DFT results

Task: estimate the DFT-PBEsol result for Si replacing Al (SiAl) (site 3 of 5) in Al₇Ba₂Ge in P-4m2, tetragonal (1 in every 28 substituted).
Answer: density of states within about 0.4 eV of the Fermi level 0.291 states/eV per atom

Task: estimate the r²SCAN-L result for Al₆Fe in Cmcm, orthorhombic.
Answer: density of states within about 0.4 eV of the Fermi level 0.330 states/eV per atom

Q: What does DFT-PBEsol give for a neutral vacancy on the Cr sublattice (v_Cr) in Cr₂WV in Fm-3m, cubic (32-site supercell)?
A: The density of states within about 0.4 eV of the Fermi level is 0.716 states/eV per atom.

Task: estimate the rev-vdW-DF2 result for neutral antisite Ga on the B sublattice (GaB) in GaBSb₂ in R3m, rhombohedral (28-site supercell).
Answer: density of states within about 0.4 eV of the Fermi level 0.089 states/eV per atom

Task: estimate the DFT (LDA) result for a neutral C interstitial (Cᵢ) in manganese ditelluride in Cmcm, orthorhombic (24-site supercell).
Answer: density of states within about 0.4 eV of the Fermi level 0.452 states/eV per atom, spin polarisation near the Fermi level -1.81 %, net spin moment of the cell 0.202 μB and largest spin moment on one atom 3.190 μB

Q: What does GAM give for a neutral Se-on-Si antisite in ThSiSe in I4/mmm (30-atom cell) (remark: doubtful)?
A: The density of states within about 0.4 eV of the Fermi level is 0.259 states/eV per atom.

Task: estimate the DFT-PBEsol result for Ag₆YMg in C2/m, monoclinic.
Answer: density of states within about 0.4 eV of the Fermi level 0.388 states/eV per atom, shear modulus (Hill average) 27.70 GPa, Young's modulus (Hill average) 75.63 GPa and Poisson's ratio (Hill average) 0.365

Q: What does DFT (r2SCAN) give for Al replacing Sn (AlSn) (site 1 of 4) in SnGe in R3m, rhombohedral (1 in every 16 substituted)?
A: The density of states within about 0.4 eV of the Fermi level is 0.134 states/eV per atom.

Q: What does rev-vdW-DF2 give for neutral antisite Cu on the Sn sublattice (CuSn) (site 1 of 2) in Sn₃CuAu₄ in P-6m2, hexagonal (32-site supercell)?
A: The density of states within about 0.4 eV of the Fermi level is 0.409 states/eV per atom.

Task: estimate the DFT (r2SCAN) result for Y replacing Ta (YTa) in Ta₄N₅ in I4/m, tetragonal (1 in every 16 substituted).
Answer: density of states within about 0.4 eV of the Fermi level 0.170 states/eV per atom

Q: What does DFT-PBEsol give for Ga₃Co₂ in P-3m1, trigonal?
A: The density of states within about 0.4 eV of the Fermi level is 0.774 states/eV per atom, the shear modulus (Hill average) is 75.34 GPa, the Young's modulus (Hill average) is 194.8 GPa, the elastic constant C11 is 256.6 GPa, the elastic constant C12 is 116.1 GPa and the elastic constant C13 is 84.22 GPa.

Task: estimate the AM05 result for Mg3Sc3Rh2 in P-62m.
Answer: density of states within about 0.4 eV of the Fermi level 0.750 states/eV per atom

Task: estimate the DFT-PBEsol result for Cr substituting for V in VMo3 in Fm-3m (1 in 8).
Answer: density of states within about 0.4 eV of the Fermi level 0.549 states/eV per atom

Q: What does HSE12s+SOC give for O replacing B (OB) (site 1 of 3) in YBaB₁₂ in P4/mmm, tetragonal (1 in every 24 substituted)?
A: The density of states within about 0.4 eV of the Fermi level is 0.060 states/eV per atom.

Task: estimate the DFT-PBEsol result for CdZn₂CuTi₂MgSi₂ in Amm2, orthorhombic.
Answer: density of states within about 0.4 eV of the Fermi level 0.518 states/eV per atom and energy of mixing from Mg3CuZn2CdSi2 and Ti3CuZn2CdSi2 in the Amm2 structure -18.85 meV/atom

Q: What does r²SCAN+D3(BJ)+SOC give for ScAuZn in P-62m?
A: The density of states within about 0.4 eV of the Fermi level is 0.585 states/eV per atom.

Q: What does r²SCAN+rVV10 give for Au₅Ta in Amm2, orthorhombic?
A: The density of states within about 0.4 eV of the Fermi level is 0.485 states/eV per atom.

Task: estimate the DFT (r2SCAN) result for Hf replacing Ta (HfTa) in Al₂Ru₃Ta in P4/mmm, tetragonal (1 in every 4 substituted).
Answer: density of states within about 0.4 eV of the Fermi level 0.421 states/eV per atom

Task: estimate the DFT-PBEsol result for vanadium replacing Ta in SnTaSe₂ in P6₃/mmc, hexagonal (1 in every 8 substituted).
Answer: density of states within about 0.4 eV of the Fermi level 0.397 states/eV per atom

Q: What does r²SCAN-L give for Sn₂Si₆C₇Ge in Cm, monoclinic?
A: The density of states within about 0.4 eV of the Fermi level is 0.063 states/eV per atom.

Q: What does SG4 give for a neutral C interstitial (Cᵢ) in tI32-BaGe₃ (32-site supercell)?
A: The density of states within about 0.4 eV of the Fermi level is 0.381 states/eV per atom.

Q: What does MS0 give for Pt₃TeS₃Se₂ in P3m1, trigonal?
A: The density of states within about 0.4 eV of the Fermi level is 0.170 states/eV per atom.

Q: What does DFT (r2SCAN) give for a neutral La vacancy (next to 1 As, 2 Bi and 3 Se) in La4BiAsSe2 in P2/m (32-atom cell)?
A: The density of states within about 0.4 eV of the Fermi level is 0.355 states/eV per atom.

Task: estimate the DFT (r2SCAN) result for AlCuAgSc in F-43m, cubic.
Answer: density of states within about 0.4 eV of the Fermi level 0.377 states/eV per atom

Q: What does WC give for Ba3Sc2BiO9 in P-3m1?
A: The density of states within about 0.4 eV of the Fermi level is 0.594 states/eV per atom.

Task: estimate the DFT (r2SCAN) result for neutral antisite Ge on the Ga sublattice (GeGa) in Ga₃RuY₃Ge₂ in P31m, trigonal (27-site supercell).
Answer: density of states within about 0.4 eV of the Fermi level 0.268 states/eV per atom

Task: estimate the DFT (r2SCAN) result for O substituting for N (site 2 of 2) in Sc5MoN6 in C2/m (1 in 18).
Answer: density of states within about 0.4 eV of the Fermi level 0.370 states/eV per atom

Q: What does DFT (r2SCAN) give for neutral antisite Ag on the Sn sublattice (AgSn) (site 2 of 3) in Sn₄CuAg₃La₂ in P-4m2, tetragonal (30-site supercell)?
A: The density of states within about 0.4 eV of the Fermi level is 0.372 states/eV per atom.

Task: estimate the DFT (r2SCAN) result for Pb replacing Sn (PbSn) (site 6 of 7) in Sn₇GeSi₆ in R3m, rhombohedral (1 in every 21 substituted).
Answer: density of states within about 0.4 eV of the Fermi level 0.147 states/eV per atom

Task: estimate the WC result for Cd replacing Cu (CdCu) in Cu₂AuLa₂ in P4/mbm, tetragonal (1 in every 12 substituted).
Answer: density of states within about 0.4 eV of the Fermi level 0.823 states/eV per atom

Q: What does DFT (r2SCAN) give for AgPdLa₂Sb₄ in P-4m2, tetragonal?
A: The density of states within about 0.4 eV of the Fermi level is 0.523 states/eV per atom.

Task: estimate the HISS result for La₂Pd₆BSn in C2/m, monoclinic.
Answer: density of states within about 0.4 eV of the Fermi level 0.399 states/eV per atom